According to AM05, Sc5CO5 [C2/m] has a near-Fermi-level density of states (DOS, window half-width ≈ 0.4 eV) of 0.182 states/eV per atom. According to PBEsol, neutral manganese on the nitrogen site in CrMn₂InN [Cmmm] (30-atom supercell) (remark: doubtful) has a near-Fermi-level density of states (DOS, window half-width ≈ 0.4 eV) of 0.912 states/eV per atom, a DOS spin polarization near EF of 3.62 %, a net spin magnetisation per cell of 1.352 μB and a largest single-site spin moment (m_max) of 1.752 μB.